Simulation summary

According to PBEsol, Cs2TlAlCl6 (Fm-3m) (-0.75% biaxial strain in the (111) plane) has a cell volume per atom of 30.1 Å³ per atom.

At the MACE-MPA-0 (machine-learned potential) level, rhombohedral Bi₂CaHg₂Na₂ (R3̄m, rhombohedral) shows a cell volume per atom of 31.7 Å³ per atom.

At the r²SCAN level, Cd2SeTe (P4/nmm) (+3% uniaxial strain along [100]) shows a cell volume per atom of 26.0 Å³ per atom.

According to r²SCAN, monoclinic N₅Sn₂Ti₃ (C2/m, monoclinic) (-3% biaxial strain in the (010) plane) has a cell volume per atom of 11.9 Å³ per atom.

At the rev-vdW-DF2 level, monoclinic F₆NO₂P (C2/m, monoclinic) shows a cell volume per atom of 11.8 Å³ per atom.

According to PBEsol, monoclinic CoRhScSi₂ (C2, monoclinic) (+0.5% uniaxial strain along [100]) has a cell volume per atom of 14.3 Å³ per atom.

At the rigid-ion Morse (force field) level, tetragonal O₁₀Sr₄Zr₃ (I4/mmm, tetragonal) (+1% uniaxial strain along [100]) shows a cell volume per atom of 15.1 Å³ per atom.

According to SevenNet-l3i5 (machine-learned potential), hexagonal MoNi₅ (P6̄2m, hexagonal) (at 10 GPa) has a cell volume per atom of 11.0 Å³ per atom.